Calculated properties

When the (001) facet of RbO4I (I41/a) (film 12.9 angstroms in thickness) is calculated with r²SCAN, the electron affinity is 4.70 eV.
When the (11-20) surface of ScCuSe2 (P3m1) (3.9 Å film) is calculated with r²SCAN, the electron affinity is 3.78 eV.
When the (100) facet of copper silver sulfide (AgCuS) (Pnma) (film 4.0 angstroms in thickness) is calculated with r²SCAN, the electron affinity is 3.15 eV.
We ran HSE06 on the (010) surface of Bi2Te2Se (P21/m) (8.7 Å film) (remark: doubtful: the cells may differ in a second way, such as a distortion that only some of them made, so their differences needn't come from the stated change) and found that its electron affinity is 4.62 eV.
When the (110) facet of cadmium silicon diphosphide (CdSiP2) (I-42d) (film 14.0 angstroms in thickness) is calculated with r²SCAN, the electron affinity is 4.32 eV.
When the (001) facet of LiCaSb (Pnma) (film 4.1 angstroms in thickness) is calculated with WC, the electron affinity is 1.18 eV.
We ran PBEsol on the (11-20) facet of CaPdSeO6 (P312) (film 10.0 angstroms in thickness) and found that its electron affinity is 5.93 eV.
We ran PBEsol on the (010) facet of YTaN2O (Pmc21) (film 6.1 angstroms in thickness) and found that its electron affinity is 3.81 eV.
When the (110) facet of niobium(III) nitride (NbN) (I41md) (film 6.1 angstroms in thickness) is calculated with HSE06, the electron affinity is 2.39 eV.
When the (100) facet of KNaNbOF5 (P4/nmm) (film 11.9 angstroms in thickness) is calculated with HSE06, the electron affinity is 3.26 eV.
We ran PBEsol+D3(BJ) on the (010) surface of SrI2 (Pbca) (15.2 Å film) and found that its electron affinity is 2.52 eV.
When the (100) facet of Cs2PtH4 (P42/mnm) (film 15.2 angstroms in thickness) is calculated with vdW-DF3-opt1, the electron affinity is 1.58 eV.
We ran HSE06 on the (101) facet of Au2ZnAt4 (I-42m) (film 5.7 angstroms in thickness) and found that its electron affinity is 2.70 eV.
We ran PBEsol on the (010) surface of Sr2Sc2O5 (C2/m) (8.2 Å film) and found that its electron affinity is 1.35 eV.
When the (001) facet of KNaZnO2 (C2/c) (film 6.7 angstroms in thickness) is calculated with r²SCAN, the electron affinity is 1.81 eV.
We ran r2SCAN-L on the (100) surface of SrIn2I4 (C2/m) (12.2 Å film) and found that its electron affinity is 3.08 eV.
We ran PBEsol on the (001) facet of α-silver vanadium trioxide (film 10.6 angstroms in thickness) and found that its electron affinity is 5.18 eV.
We ran PBEsol on the (11-20) facet of Cs2PdTeO6 (P-3m1) (film 9.6 angstroms in thickness) and found that its electron affinity is 4.41 eV.
When the (001) surface of BaAg2GeS4 (I222) (11.9 Å film) is calculated with HISS, the electron affinity is 3.21 eV.
We ran HSE06 on the (11-20) surface of GaBN2 (P3m1) (5.7 Å film) and found that its electron affinity is 2.69 eV.
We ran PBEsol on the (11-20) facet of SrPtWO6 (P312) (film 5.2 angstroms in thickness) (remark: doubtful: a missing or small moment may come from starting with too little spin, or none) and found that its electron affinity is 5.84 eV.
When the (100) facet of Mg3S2Se (Immm) (film 5.6 angstroms in thickness) is calculated with PBEsol, the electron affinity is 4.14 eV.
When an atomically thin sheet of AgP2VS6 (P2/c) (layer number N = 1) is calculated with optB88-vdW (remark: not the ground state), the electron affinity is 5.59 eV.
When the (110) surface of CaC4O4 (I41/amd) (9.7 Å film) is calculated with HSE06, the electron affinity is 2.88 eV.